Computed values

compound & case & functional & remark & result \\
\hline
vacuum-separated Hf₀.₅Zr₀.₅O₂ (111) slab containing 2 cation planes and constructed from the non-centrosymmetric orthorhombic structure (space group Pca2_1) & polar c axis, layer-by-layer Hf/Zr ordering, coverage of 4 H₂O on each face with 1 H⁺ relocated from the positive to the negative face, both per 45 Å² & r2SCAN on r2SCAN+rVV10 geometries & not checked against measurements; some molecules are loosely bound and turn easily; sensitive to the arrangement of H & vacuum level difference between the polar faces (positive minus negative) 0.77 eV \\
amorphous indium-zinc oxide (1:1 In:Zn) & O atom (bonded to 2 In and 2 Zn; 2.77 Å from the defect) at an O vacancy with one H 2.2 Å away (charge -1; as H on metal; the missing O was bonded to 2 In and 1 Zn; the metals nearest to the vacant site are In at 1.6 Å, In at 1.8 Å, Zn at 2.3 Å, In at 3.2 Å and In at 3.3 Å) & LAK on r2SCAN geometries & such values missed their lab check; a learned potential made the glass; the structure isn't a minimum in HSE06; it may ionize in a larger cell; metals trap two of the electrons, and in HSE06 such forms are almost never as stable as charge +1 & oxygen-17 quadrupolar coupling C_Q 2.61 MHz \\